- Ru(0001) with one fcc-bound H atom per top-layer Ru atom, N atom (in C11H24N3Zr, which has no bond to the surface; bonded to H, 2 C and Zr) of reacted ZrCp(NMe2)3 (turned into C11H24N3Zr (with H from the slab, with no bond to the surface)), coverage 0.99 per nm²: r²SCAN+rVV10 (remark: other products may be lower) N-H bond distance 1.04 Å, N-C bond distance 1.48 Å, N-Zr bond distance 2.37 Å, height z (z = 0 at the top heavy atom of the adsorbate-free surface) 3.4 Å
- β-Si3N4(0001) (6.0 NH2/nm², 6.0 NH/nm²), surface N atom (bonded to 2 H and Si, and to Al of the adsorbate; donating an H bond to N; level with the adsorbate-free surface's top heavy atom; one of 2 alike) beside the adsorbed product of the step N-AlMe2* + NH3 → N-AlMe(NH2)* + CH4 (earlier: AlMe3 monomer binds at N-H and loses Me as CH4), coverage 0.67 per nm²: r²SCAN+rVV10 (remark: the product may have lower forms) N-H bond distance 1.02 Å, N-Si bond distance 1.78 Å, surface–adsorbate N–Al bond length 2.23 Å, donated H-bond length (H···N) 2.16 Å
- fluorinated monoclinic HfO2(-111) surface (18.3 F/nm²), N atom (bonded to 2 H and C, and to Hf of the surface; donating 2 H bonds to F) of intact adsorbed aniline, coverage 0.76 per nm²: r²SCAN+rVV10 (remark: the surface is metastable, as it has a lower form; a bond of the surface opens) N-H bond distance 1.02 Å, N-C bond distance 1.45 Å, length of the N-Hf bond to the substrate 2.36 Å, minimum d(H···A) for hydrogen bonds donated to F 2.02 Å, height z (z = 0 at the top heavy atom of the adsorbate-free surface) -0.1 Å
- amorphous Al2O3 with 7.2 OH groups/nm², N atom (bonded to 2 H and C, and to Al of the surface) of intact adsorbed BuNH2, coverage 0.90 per nm²: r²SCAN+rVV10 (remark: one small patch, and a learned potential made the glass; the surface is metastable, as it has a lower form) N-H bond distance 1.02 Å, N-C bond distance 1.49 Å, length of the N-Al bond to the substrate 2.06 Å, height z (z = 0 at the top heavy atom of the adsorbate-free surface) 0.1 Å